Simulation summary

Ni7Rh2Cu2 in P-1 by r²SCAN => average atomic basin volume of nickel from Bader analysis 10.8 Å3, average atomic basin volume of rhodium from Bader analysis 14.5 Å3, average atomic basin volume of copper from Bader analysis 10.6 Å3
La2Mg4PdAg in Amm2 by r²SCAN => average atomic basin volume of lanthanum from Bader analysis 27.7 Å3, average atomic basin volume of magnesium from Bader analysis 13.9 Å3, average atomic basin volume of palladium from Bader analysis 43.5 Å3, average atomic basin volume of silver from Bader analysis 42.2 Å3
monoclinic Ti₂Cr₄Ge₃C₃ in C2/c by r²SCAN => average atomic basin volume of titanium from Bader analysis 8.9 Å3, average atomic basin volume of chromium from Bader analysis 9.4 Å3, average atomic basin volume of germanium from Bader analysis 18.6 Å3, average atomic basin volume of carbon from Bader analysis 11.0 Å3
orthorhombic SrCoGe₃ in Cmmm by r²SCAN => average atomic basin volume of strontium from Bader analysis 17.7 Å3, average atomic basin volume of cobalt from Bader analysis 15.1 Å3, average atomic basin volume of germanium from Bader analysis 22.1 Å3
tetragonal SrEuI₂F₂ in P4mm by r2SCAN+rVV10 => average atomic basin volume of strontium from Bader analysis 17.8 Å3, average atomic basin volume of europium from Bader analysis 19.6 Å3, average atomic basin volume of iodine from Bader analysis 45.8 Å3, average atomic basin volume of fluorine from Bader analysis 13.7 Å3
K2Na3LiI6 in C2/m by r2SCAN+rVV10 => average atomic basin volume of potassium from Bader analysis 21.3 Å3, average atomic basin volume of sodium from Bader analysis 10.5 Å3, average atomic basin volume of lithium from Bader analysis 4.9 Å3, average atomic basin volume of iodine from Bader analysis 57.3 Å3
Ir2Cu3Zn3 in Pmmm by r²SCAN => average atomic basin volume of iridium from Bader analysis 18.3 Å3, average atomic basin volume of copper from Bader analysis 11.4 Å3, average atomic basin volume of zinc from Bader analysis 10.6 Å3
cubic Ag₂O in Pn-3m by r²SCAN => average atomic basin volume of silver from Bader analysis 21.2 Å3, average atomic basin volume of oxygen from Bader analysis 11.5 Å3
CmBO3 in Pnma by r²SCAN => average QTAIM atomic volume of Cm 16.6 Å3, average atomic basin volume of boron from Bader analysis 1.4 Å3, average atomic basin volume of oxygen from Bader analysis 13.3 Å3
hexagonal YPdAl in P-62m by r²SCAN => average atomic basin volume of yttrium from Bader analysis 15.6 Å3, average atomic basin volume of palladium from Bader analysis 29.5 Å3, average atomic basin volume of aluminum from Bader analysis 14.5 Å3
Ni5S8 in F-43m by r²SCAN => average atomic basin volume of nickel from Bader analysis 9.8 Å3, average atomic basin volume of sulfur from Bader analysis 19.7 Å3
Sr2Pt6BP in R-3m by r²SCAN => average atomic basin volume of strontium from Bader analysis 16.8 Å3, average atomic basin volume of platinum from Bader analysis 20.8 Å3, average atomic basin volume of boron from Bader analysis 6.0 Å3, average atomic basin volume of phosphorus from Bader analysis 14.2 Å3
monoclinic Y₃MnTe in P2₁/m by r2SCAN+rVV10 => average atomic basin volume of yttrium from Bader analysis 22.0 Å3, average atomic basin volume of manganese from Bader analysis 29.9 Å3, average atomic basin volume of tellurium from Bader analysis 39.6 Å3
Ti₂InC MAX phase by r²SCAN => average atomic basin volume of titanium from Bader analysis 10.2 Å3, average atomic basin volume of indium from Bader analysis 25.9 Å3, average atomic basin volume of carbon from Bader analysis 13.8 Å3
AgNbF6 in P42/mcm by r²SCAN => average atomic basin volume of silver from Bader analysis 20.1 Å3, average atomic basin volume of niobium from Bader analysis 8.5 Å3, average atomic basin volume of fluorine from Bader analysis 14.7 Å3
monoclinic BaAcInS₄ in P2₁/m by r2SCAN+rVV10 => average atomic basin volume of barium from Bader analysis 27.4 Å3, average atomic basin volume of indium from Bader analysis 17.2 Å3, average atomic basin volume of actinium from Bader analysis 24.7 Å3, average atomic basin volume of sulfur from Bader analysis 32.1 Å3